Computed values

When Sr3LaMn4O12 (Pmm2, #25) is calculated with HSE, the calculated Eg is 0.0 eV.

We ran r2SCAN+rVV10 on BaPd2Sb (Pmmn, #59) and found that its Bader partial charge averaged over Ba sites is 1.30 e, its Bader partial charge averaged over Pd sites is -0.55 e and its Bader partial charge averaged over Sb sites is -0.20 e.

We ran r²SCAN on LaPd2Zn5 (Immm) and found that its 5d-projected electron count per La site in the occupied bands is 2.5, its centre of gravity of the occupied La 5d states with respect to the Fermi energy is -2.16 eV, its 4f-projected electron count per La site in the occupied bands is 0.2, its centre of gravity of the occupied La 4f states with respect to the Fermi energy is -1.78 eV, its 4d-projected electron count per Pd site in the occupied bands is 9.5 and its centre of gravity of the occupied Pd 4d states with respect to the Fermi energy is -3.41 eV.

When SrSnBi4 (C2/m, #12) is calculated with r2SCAN+rVV10, the nearest-neighbour Sn–Bi distance is 3.03 angstrom, the nearest-neighbour spacing d(Bi–Bi) is 3.14 angstrom and the nearest-neighbour Sr–Bi distance is 3.36 angstrom.

When UAs2 (Pnma) is calculated with r²SCAN, the magnetic moment at the U site is 2.04 μ_B. Experimentally, UAs2 (tetragonal, P4/nmm) has an ordered moment of 1.6 μB (for U, neutron diffraction).

When Ag5Au6Al (Cmmm) is calculated with r²SCAN, the lightness (L*) is 90, the color coordinate a* is 1, the b* (CIELAB color) is 21 and the CIELAB chroma is 21.

We ran r²SCAN on MoCu4 (I4/mmm, #139) and found that its Fermi-level density of states is 0.38 per eV per atom.

We ran r2SCAN+U+rVV10 on Tl2MnBr2Cl2 (C2/m, #12) and found that its Tl-site Vzz is -6.02 ×10²¹ V/m², its electric field gradient asymmetry η at the thallium nucleus is 0.62, its Mn-site Vzz is -3.87 ×10²¹ V/m², its electric field gradient asymmetry η at the manganese nucleus is 0.36, its absolute value of eQV_zz/h at the manganese nucleus is 30.9 MHz and its highest nuclear quadrupole resonance frequency of manganese is 9.05 MHz.

We ran r²SCAN on La2Rh5Sb2 (P4/mmm, #123) and found that its nearest-neighbour Rh–Sb distance is 2.51 angstrom, its nearest-neighbour La–Rh distance is 2.97 angstrom and its nearest-neighbour spacing d(Rh–Rh) is 2.97 angstrom.

We ran r²SCAN on Na2CuScF7 (Pnma) and found that its formation energy relative to the convex hull is 13 meV per atom, its E_coh is 4.62 eV per atom and its density is 3.46 g cm⁻³.

When CaAgGa2Al (I-4m2, #119) is calculated with r²SCAN, the bare Drude plasma energy is 5.47 eV, the lowest of the three principal unscreened plasma energies is 5.33 eV, the lowest plasmon energy ħω_pl is 13.36 eV, the opaque-surface solar absorptance α_sol is 43 %, the luminous transmittance of a 10 nm thick film is 23 % and the width of the photon-energy range with hyperbolic dispersion is 0.00 eV.

When LaAu2In (P6_3/mmc, #194) is calculated with r²SCAN, the ⟨V_Bader⟩(La) is 21.7 Å³, the ⟨V_Bader⟩(Au) is 25.4 Å³ and the ⟨V_Bader⟩(In) is 22.9 Å³.